Simulation summary

formula  symmetry  system  theory  remark  result
ordered Sn0.5Si0.5  P21  -  r2SCAN meta-GGA  -  density of states within about 0.4 eV of the Fermi level 0.247 states/eV per atom
SrLaY2Co  P2/m  Zr_La, 1 in 6  DFT (PBEsol)  -  density of states within about 0.4 eV of the Fermi level 1.200 states/eV per atom
La2Ir4RhGe3  C222  -  HSEsol  -  density of states within about 0.4 eV of the Fermi level 0.407 states/eV per atom
Ba2Ti6O13  C2/m  Lu_Ti (site 3 of 3), 1 in 12  HSE06 hybrid DFT  -  density of states within about 0.4 eV of the Fermi level 0.113 states/eV per atom
elpasolite Rb2NaNiF6  -  -  DFT (PBEsol)  -  density of states within about 0.4 eV of the Fermi level 0.278 states/eV per atom; spin polarisation near the Fermi level 93.57 %; largest spin moment on one atom 0.795 μB
ZrPtNi4  F-43m  neutral Ni vacancy, 24-atom cell  HSE06 hybrid DFT  -  density of states within about 0.4 eV of the Fermi level 0.371 states/eV per atom; spin polarisation near the Fermi level -8.38 %; net spin moment of the cell 8.088 μB; largest spin moment on one atom 0.829 μB
Ir4CuGa3  I4/mmm  -  r2SCAN meta-GGA  -  density of states within about 0.4 eV of the Fermi level 0.338 states/eV per atom
Cu3Sn  I4/mmm  neutral Cu vacancy (site 1 of 2), 32-atom cell  DFT (PBEsol)  -  density of states within about 0.4 eV of the Fermi level 0.269 states/eV per atom
RuWO5  Pmma  N substituting for O (next to 2 Ru), 1 in 20  vdW-DF3-opt1  doubtful: the average over energy may be far from the value at the Fermi level itself, and can even change the other way  density of states within about 0.4 eV of the Fermi level 0.223 states/eV per atom
ScTiPd6  P4/mmm  -  TM  doubtful  density of states within about 0.4 eV of the Fermi level 0.577 states/eV per atom
ScAgZn4  P63mc  -  r2SCAN meta-GGA  -  density of states within about 0.4 eV of the Fermi level 0.480 states/eV per atom
Pd3S8  R-3  neutral Pd interstitial, 33-atom cell  BEEF-vdW  -  density of states within about 0.4 eV of the Fermi level 0.532 states/eV per atom
ScHf5Si4  P4/m  V_Si (q = 0), 40-atom cell  r2SCAN meta-GGA  -  density of states within about 0.4 eV of the Fermi level 0.709 states/eV per atom
Ba2MgAu3Zn4  P-4m2  Cd_Mg, 1 in 4  optB88-vdW  -  density of states within about 0.4 eV of the Fermi level 0.491 states/eV per atom
Fe11Si5  Pm-3m  Ge_Si (site 2 of 3), 1 in 10  DFT (PBEsol)  -  density of states within about 0.4 eV of the Fermi level 0.792 states/eV per atom; net spin moment of the cell 24.46 μB; largest spin moment on one atom 2.580 μB
nickel disilicide  Fm-3m  Hf_Ni, 1 in 8  HSE06 hybrid DFT  -  density of states within about 0.4 eV of the Fermi level 0.299 states/eV per atom